{"compound": "AlMe3 adsorbed on fluorinated MgO(111), with 13.1 bridging F per nm²", "system": "molecular adsorbate, areal density 1.09 nm⁻²", "method": "r2SCAN+rVV10", "surface deformation energy [eV]": 0.04, "E(adsorbate in adsorbed geometry) − E(relaxed free adsorbate) [eV]": 0.06, "interaction term of the adsorption energy, with adsorbate and surface in their deformed geometries [eV]": -0.56, "E_ads,nl (nonlocal dispersion part of the adsorption energy) [eV]": -0.29}
{"compound": "intermediate in the aqueous oxidation of the Si-H bond of SiH2F-H by peracetic acid", "system": "3 further explicit waters, etchant at 1 mol/L, multistep oxidation; at this point: adduct", "method": "B3LYP-D4/C-PCM", "Si-H bond distance (bond to the leaving group) [Å]": 1.486, "Si–O bond distance (new bond) [Å]": 1.983, "angle between the newly formed bond and the leaving-group bond [deg]": 80}
{"compound": "Nb2B3", "space_group": "Cmcm", "method": "PBEsol + Boltzmann transport", "remark": "the same calculation in r2SCAN missed its lab check", "phonon-limited electrical resistivity along a at 373 K [μΩ·cm]": 15.0, "phonon-limited electrical resistivity along b at 373 K [μΩ·cm]": 20.1, "phonon-limited electrical resistivity along c at 373 K [μΩ·cm]": 10.9, "direction-averaged phonon-limited resistivity at 373 K [μΩ·cm]": 14.4}
{"compound": "amorphous In-Zn oxide (In:Zn = 1:1)", "system": "O atom (bonded to 2 In and 2 Zn at 2.01 to 2.21 Å), defect-free, quenched sample 4", "method": "r2SCAN meta-GGA", "remark": "such values missed their lab check; a learned potential made the glass", "¹⁷O quadrupolar coupling constant C_Q [MHz]": -1.07, "EFG asymmetry parameter η": 0.77}
{"compound": "3C-SiC", "space_group": "F-43m", "system": "P interstitial defect", "method": "r2SCAN meta-GGA", "remark": "this charge state isn't settled", "QTAIM charge of the P atom with the defect in the +1 charge state [e]": -0.95}
{"compound": "amorphous SiO2 between TiN(001) electrodes with 1.7 more O per nm²", "system": "O atom (bonded to 1 Si at 1.60 Å and 1 Ti at 1.88 Å with an angle of 142°; 1.9 Å into the amorphous SiO2 from the electrode's outer plane) in a stack", "method": "LAK ΔSCF on r2SCAN geometries", "remark": "atoms' shifts narrowly missed their lab check; one small model of the interface; the shift's zero is unsure by a few tenths of an eV", "O 1s XPS chemical shift referenced to the average binding energy of amorphous SiO2 sites 3 to 5.5 Å from the metal [eV]": -2.25}
{"compound": "H-containing amorphous SiBCN (8 at.% H, simulated as Si28B24N54C8H10)", "system": "one CH4 molecule", "method": "r2SCAN+rVV10", "remark": "not checked against measurements; the glass is a bond-switching model; for the intact gas, which may also react with the glass", "energy barrier for permeation from the gas phase to the highest saddle point on the most favourable path through the glass, median across 5 simulation cells [eV]": 1.95, "E_perm incl. ZPE (top of easiest path through the glass vs. free gas, median of 5 cells) [eV]": 2.11}
{"compound": "amorphous In-Ga oxide (In:Ga = 3:1)", "system": "O atom (bonded to 3 In and 1 Ga; 3.52 Å from the defect) at an O vacancy (charge 0; the missing O was bonded to 1 In and 2 Ga; nearest metals Ga at 2.0 Å, In at 2.0 Å, Ga at 2.7 Å, Ga at 3.2 Å and In at 3.5 Å)", "method": "LAK on r2SCAN geometries", "remark": "such values missed their lab check; a learned potential made the glass", "¹⁷O quadrupolar coupling constant C_Q [MHz]": -2.39}
{"compound": "Ga2O3 with an amorphous structure", "system": "O vacancy holding one H (charge 0; as H on metal; the missing O was bonded to 3 Ga; nearest metals Ga at 1.8 Å, Ga at 2.0 Å, Ga at 2.6 Å, Ga at 2.7 Å and Ga at 3.0 Å)", "method": "LAK on r2SCAN geometries", "remark": "not checked against measurements; a learned potential made the glass; it may ionize in a larger cell; this form is never the stable one in HSE06", "rms width of the whole ESR spectrum from In, Ga and H hyperfine coupling [mT]": 114.6, "rms EPR linewidth ΔB_rms (whole pattern, In, Ga and H hyperfine structure, top-contributing nucleus left out) [mT]": 15.0, "spin PR (fraction of the ~180-atom supercell)": 0.037}
{"compound": "V_O in a-In-Zn-O (In:Zn = 1:2)", "system": "S4 (156-atom structural model)", "method": "r2SCAN meta-GGA", "remark": "a learned potential made the glass; not checked against measurements", "percolation threshold energy for long-range hopping above the most stable site, charge state +2 [eV]": 1.08}
{"compound": "the gas-phase reaction ZnMe(CH2SiMe3) → ZnMe + CH2SiMe3", "method": "r2SCAN-D4//PBE0-D3(BJ)", "remark": "the same calculation in ωB97M-V missed its lab check", "BDE_298 [kJ/mol]": 291.1}
{"compound": "clean NiSi(010) slab (Miller indices referred to the Pnma cell with b shortest)", "system": "surface Si atom (bonded to 4 Ni and Si, and to C of the adsorbate; 0.2 Å above the adsorbate-free surface's top heavy atom) beside reacted ZnEt2 (split into C2H5Zn (on Ni and Si) and C2H5 (on Si)), at a coverage of 0.44/nm²", "method": "r2SCAN+rVV10", "remark": "the thin slab distorts; the surface is metastable, as it has a lower form; other products may be lower", "shortest Si–Ni bond length [Å]": 2.28, "longest Si–Ni bond length [Å]": 2.46, "Si-Si bond distance [Å]": 2.50, "surface–adsorbate Si–C bond length [Å]": 1.90}